r2SCAN+rVV10 predicts that Pm-3m LaZn(110) on F-43m AlSb(110) (remark: this method failed a lab check: work of separation) has a work of separation of 1.48 J/m².
r2SCAN+rVV10 predicts that Fm-3m Au(100) on C2/c Y2GeO5(10-1) (remark: this method failed a lab check: work of separation) has a work of separation of 0.738 J/m².
r2SCAN+rVV10 predicts that TiW(100) (Fd-3m) [bcc (100)] on a BAs(100) (F-43m) substrate, coincidence cell 2 (remark: this method failed a lab check: work of separation) has a work of separation of 3.74 J/m².
r2SCAN+rVV10 gives Pd₇Se₂(001) (P2₁/c) on a Bi₂GeO₅(100) (Cmc2₁) substrate (remark: this method failed a lab check: work of separation) a work of separation of 1.11 J/m².
r2SCAN+rVV10 gives PbClF(001) (P4/nmm) on a GaAs(100) (F-43m) substrate a work of separation of 0.495 J/m², a shortest distance across of 2.81 Å and an interface dipole of -0.179 eV.
r2SCAN+rVV10 predicts that K₃P(10-10) (P6₃/mmc) on a Zn₂PN₃(100) (Cmc2₁) substrate, coincidence cell 2 has a work of separation of 0.856 J/m², a shortest distance across of 2.27 Å and an interface dipole of -1.89 eV.
r2SCAN+rVV10 gives YF₃(010) (Pnma) on a La₂Zr₂O₇(110) (Fd-3m) substrate a work of separation of 0.742 J/m², a shortest distance across of 2.19 Å and an interface dipole of 0.998 eV.
r2SCAN+rVV10 gives KZnF₃(100) (Pm-3m) on a KMgF₃(100) (Pm-3m) substrate a work of separation of 1.38 J/m², a shortest distance across of 1.98 Å and an interface dipole of -1.05 eV.
r2SCAN+rVV10 gives ZrN(100) (Fm-3m) on a Sb₂Te(0001) (P-3m1) substrate a work of separation of 0.954 J/m², a shortest distance across of 3.01 Å and a contact potential of -2.13 eV.
r2SCAN+rVV10 gives MgWO₄(010) with a W(110) overlayer (remark: this method failed a lab check: a work of adhesion's change between two substrates) a work of separation of 1.17 J/m², a work of adhesion (at most twice the metal's surface energy) of 1.17 J/m² and a contact angle of 134 degrees.
r2SCAN+rVV10 predicts that RbNdS₂(10-14) (R-3m) on a RbYS₂(10-14) (R-3m) substrate has a work of separation of 1.01 J/m², a shortest distance across of 2.79 Å and an interface dipole of -0.0976 eV.
r2SCAN+rVV10 predicts that BaAgSb(0001) (P6₃/mmc) on an InSe(0001) (R3m) substrate has a work of separation of 0.571 J/m², a shortest distance across of 3.16 Å and an interface dipole of -2.93 eV.
r2SCAN+rVV10 predicts that LaRh₂(100) (Fd-3m) on a Nb₃Au(100) (Pm-3n) substrate has a work of separation of 4.55 J/m², a shortest distance across of 2.69 Å and a contact potential of -0.00615 eV.
r2SCAN+rVV10 predicts that Cu(111) (Fm-3m) on a WSe₂(0001) (P6₃/mmc) substrate (remark: this method failed a lab check: work of separation) has a work of separation of 0.801 J/m².
r2SCAN+rVV10 gives RbLuSe₂(10-11) (R-3m) on a ZnO(10-10) (P6₃mc) substrate a work of separation of 0.602 J/m², a shortest distance across of 2.24 Å and an interface dipole of -1.55 eV.
r2SCAN+rVV10 gives NaBr(100) (Fm-3m) on a LaAsTe(101) (Pnma) substrate a work of separation of 0.479 J/m², a shortest distance across of 3.13 Å and an interface dipole of -0.0874 eV.